First-principles data

[OFR2] VPt₃Zn₂ intermetallic [P4/mmm] (remark: doubtful: it includes the strain energy of another functional's geometry): formation energy from the elements = -0.6 eV per atom
[r2SCAN] Ir₂AgRu₄ intermetallic [Imm2], at 4 GPa: cell length a = 2.701 Å, cell length b = 3.799 Å, lattice parameter c = 19.19 Å, mass density = 15.12 g/cm³, average nearest-neighbor distance = 2.647 Å, shortest Ag–X distance (X in the first shell) = 2.701 Å
[PET-OMat-S (machine-learned potential)] Co6PdPt3Ni4 [P1]: average volume per atom = 12 Å3/atom
[r2SCAN] Mo₈Pd intermetallic [I4/mmm]: mass density = 10.30 g/cm³, average nearest-neighbor distance = 2.683 Å, cell length a = 9.429 Å, lattice parameter c = 3.169 Å, average Pd-site bond length (8 nearest neighbors) = 2.787 Å
[PET-OMAD-S (machine-learned potential)] ordered Sc₀.₃₇₅Ga₀.₂₅Al₀.₃₇₅N [Cmm2]: G_VRH = 67.04 GPa, Hill-averaged Young's modulus = 177.7 GPa, ν_VRH = 0.325, longitudinal acoustic velocity (polycrystalline average) = 8.008 km s⁻¹, transverse elastic wave velocity in the polycrystal = 4.077 km s⁻¹, Debye temperature from elastic constants = 593.7 K
[LDA] HfZr3SnO10 [R3m] (remark: doubtful: it includes the strain energy of another functional's geometry): formation energy from the elements = -3.5 eV per atom
[r2SCAN] BaK₂GeSSe₃ [P1]: formation energy from the elements = -1.4 eV per atom
[PET-OMat-S (machine-learned potential)] InGa₂Sb₃N₆ [Amm2]: lowest optical phonon frequency at Γ (imaginary shown as negative) = -166.1 1/cm